Calculated properties

Task: estimate the r²SCAN result for H interstitial in an amorphous In-Sc mixed oxide (In:Sc = 5:1 by moles of metal) (charge state -1, hydroxyl group, O–In bonds 2.14 and 2.22 Å, O–Sc bond 2.21 Å, nearest H···O contact 1.73 Å) (remark: a learned potential made the glass; this method's wavenumbers just missed their lab check).
Answer: harmonic O-H stretching frequency 3037 cm^-1, d_O-H 0.998 Å and H Bader charge 0.59 e

Task: estimate the r²SCAN result for a-SnO2 with interstitial H (-1 charge state, OH with O bonded to Sn×2 (2.03/2.26 Å), d(H···O) = 1.76 Å to the next O) (remark: a learned potential made the glass; this method's wavenumbers just missed their lab check).
Answer: harmonic O-H stretching frequency 3260 cm^-1, d_O-H 0.989 Å and H Bader charge 0.62 e